formula & system & theory & remark & result \\
\hline
the reaction AlCl3I* → AlCl3* + I* on Al/Cu-terminated θ-CuAl2(101) & - & RPBE//rev-vdW-DF2 & this method puts whole depositions too far uphill & reaction energy with each species adsorbed separately -0.89 eV \\
Cp(ads) → cyclo[CCHCHCHCH](ads) + H(ads) on the Al-terminated (10$\bar{1}$1) surface of Ni$_2$Al$_3$ & - & RPBE//rev-vdW-DF2 & not checked against measurements & reaction energy with each species adsorbed separately -0.03 eV \\
CH$_2$CH* → C$_2$H$_2$* + H* on Si/Ti-terminated Ti$_5$Si$_3$(0001) & - & optB88-vdW//rev-vdW-DF2 & not checked against measurements; the program warned about an electronic state & reaction energy with each species adsorbed separately -1.90 eV \\
monoclinic HfO$_2$($\bar{1}$11) with hydroxyl coverages of 2.3 OH/nm² (terminal) and 2.3 OH/nm² (bridging) & reaction O-Hf(NMe2)3* + O3 → O-Hf(NMe2)2(NMeCH2-OOOH)* (oxidant's insertion; following O-H* + Hf(NMe2)4 → O-Hf(NMe2)3* + HNMe2; the grafted Hf is bonded to two O of the surface), 1.31 nm² cell & rev-vdW-DF2//r2SCAN+rVV10 & not checked against measurements & best-site reaction energy, separated reactants to product (best of the sites found) -2.52 eV \\
SiH$_3$CH$_3$* → CH$_3$* + SiH$_3$* on silicon-terminated tetragonal MoSi$_2$(112) with 8.1 preadsorbed Cl/nm² & 1.24 nm² cell & r2SCAN+rVV10//rev-vdW-DF2 & not checked against measurements; the surface itself rearranges; the layer rearranges into a higher form than its reference, and a lower one may exist; the layer has a lower arrangement that the search missed; may include a further rebuilding of the surface & reaction energy with each species adsorbed separately 1.10 eV \\
reaction HF* → F* + H* on Al-terminated RuAl(100) precovered with 14.9 F per nm² & 1.07 nm² cell & r2SCAN+rVV10//rev-vdW-DF2 & not checked against measurements; the surface itself rearranges; the layer rearranges into a higher form than its reference, and a lower one may exist & reaction energy with each species adsorbed separately -1.20 eV \\
HfF(ads) → Hf(ads) + F(ads) on Si-terminated HfSi(210) in the b < c < a axis setting & - & rev-vdW-DF2 & this method puts whole depositions too far uphill & reaction energy with each species adsorbed separately 0.95 eV \\
porous organosilicate glass (SiCOH) with two methyl groups to three Si (modelled as Si27C18O45H54) & reaction Si-O + H2S → Si-SH + H-O of one molecule with one Si-O bond, at one 1.63 Å bond picked as typical, with the attacked Si bonded to 3 O and 1 C, and the leaving O to 2 Si at an angle of 143° to the bond & PBE0-D3(BJ) on r2SCAN+rVV10 geometries & the same calculation in r2SCAN+rVV10 missed its lab check on reaction energies; the glass is a bond-switching model & E(product) − E(empty glass) − E(free molecule) 0.70 eV \\
Si0.5Ge0.5(100)-(2×1), with one Cl on each dimer atom & etch step H(g) → H (on the site's own Ge), with the surface's Ge-Si and Ge-Cl parted, and Si-Cl formed (the first reaction of H• near the Ge-Si back bond of (*Si)GeCl3; once the site has reacted with 2 Cl2), at a site where one Ge atom starts bonded to Cl at 2.17, Cl at 2.17, Cl at 2.17, Si at 2.52 Å, 1.22 nm² cell & rev-vdW-DF2//r2SCAN+rVV10 & not checked against measurements; includes the strain of a crowded layer; its electronic state is in doubt; one random arrangement of the alloy; the path was followed in a higher electronic state & energy of reaction, separated reactants to product -1.82 eV \\
reaction CH$_3$CH* + O* → CH$_3$C* + OH* on the Rh(100) surface & - & RPBE//rev-vdW-DF2 & not checked against measurements & reaction energy with each species adsorbed separately -0.91 eV \\
reaction Si$_3$H$_8$* + Br* -> SiH$_3$SiH$_2$SiH$_2$* + HBr* on silicon-terminated TaSi$_2$(10$\bar{1}$2) precovered with 7.9 Br/nm² & 1.53 nm² cell & optB88-vdW//rev-vdW-DF2 & not checked against measurements; the surface itself rearranges; an adsorbed state may be short-lived; it may split as it lands; the layer rearranges into a higher form than its reference, and a lower one may exist; the layer has a lower arrangement that the search missed; may include a further rebuilding of the surface & reaction energy with each species adsorbed separately 0.12 eV \\
clean (2×2)-reconstructed AlN(000$\bar{1}$) with aluminum adatoms & reaction HCl(g) → Cl* + H* (dissociative adsorption; Cl goes to the Al adatom and H to the N rest atom) at an adatom and the nearest rest atom (bare Al and bare N), 1.00 nm² cell & rev-vdW-DF2//r2SCAN+rVV10 & not checked against measurements & product energy referenced to the separated reactants -3.98 eV \\
hydrogenated amorphous silicon carbonitride (SiCN:H) with 21% H (modelled as Si46N32C26H28) & reaction Si-H + HBr → Si-Br + H2 of one molecule with one Si-H bond, at one 1.5 Å bond picked as typical, with the attacked Si bonded to H at 1.50, C at 1.82, C at 1.84 and C at 1.88 Å, and the leaving H to 1 Si & PBE0-D3(BJ) on r2SCAN+rVV10 geometries & the same calculation in r2SCAN+rVV10 missed its lab check on reaction energies; the glass is a bond-switching model; this glass's gap and easiest reactions may be those of defects & energy change on reaction (starting from the free gas and the empty glass, by-product lost to the gas phase, negative if energetically favoured) -0.61 eV \\
otherwise clean Si(001)-(2×1) with one P substituent in the nearest equivalent top site unbonded to the site & reaction SiH2Cl* → SiHCl* + H* (decomposition of an adsorbed fragment; the group's H moves to a surface Si atom that is three or more bonds from its site, and its Si atom bonds to a surface Si atom that is two bonds from its site) at the two atoms of one dimer (Si-SiH2Cl and Si-Cl), 2.36 nm² cell & RPBE//r2SCAN+rVV10 & not checked against measurements; a bare dimer is flat rather than buckled in some state; the reference surface relaxed to a lower form & reaction energy into the product at the optimal site identified -0.79 eV \\
the reaction Co(CH3CH(CH2)CH3)(tmeda)Cl* → Co(CH3C(CH2)CH3)(tmeda)Cl* + H* on Al/Co-terminated CoAl(110) & tmeda: tetramethylethylenediamine & optB88-vdW//rev-vdW-DF2 & this method puts whole depositions too far uphill; a bond is so stretched that an adsorbate may be little more than its pieces & reaction energy with each species adsorbed separately 0.00 eV \\
silicon oxycarbide (amorphous, 9 at% C, 0 at% H, model formula Si$_{42}$C$_{10}$O$_{64}$) & reaction Si-C + HBr → Si-Br + H-C of one molecule with one Si-C bond, at one 1.85 Å bond picked as typical, with the attacked Si bonded to 3 O and 1 C, and the leaving C to 4 Si at angles of 106°, 114° and 122° to the bond & PBE0-D3(BJ) on r2SCAN+rVV10 geometries & the same calculation in r2SCAN+rVV10 missed its lab check on reaction energies; the glass is a bond-switching model & E(product) − E(empty glass) − E(free molecule) -0.12 eV \\